Calculated properties

Crystal, Space group, Functional, PBEsol Reuss bulk modulus K_R at 300 K [GPa], experiment
Th₃InN, Pm3̄m, "PBEsol, Reuss's bound at 300 K", 99, -
LiGaO₂, I4̄2d, "PBEsol, Reuss's bound at 300 K", 85.8, -
Y₅Pt₂In₄, Pbam, "PBEsol, Reuss's bound at 300 K", 74, -
MgB₂C₂, Pnnm, "PBEsol, Reuss's bound at 300 K", 112, -
NpCoB₄, Pbam, "PBEsol, Reuss's bound at 300 K", 234.9, -
Lu2CdSnO6, R3, "PBEsol, Reuss's bound at 300 K", 152.8, -
NaHoO₂, R3̄m, "PBEsol, Reuss's bound at 300 K", 80, -
orthorhombic LaTaO₄, -, "PBEsol, Reuss's bound at 300 K", 114, -
Ta₂CAs, P6₃/mmc, "PBEsol, Reuss's bound at 300 K", 228, -
La₃Lu₄YO₁₂, Pm, "PBEsol, Reuss's bound at 300 K", 147, -
LiF, Fm3̄m, "PBEsol, Reuss's bound at 300 K", 61, "bulk modulus 65 GPa (isothermal, static compression)"
Y₂ZrO₅, P2₁/m, "PBEsol, Reuss's bound at 300 K", 143, -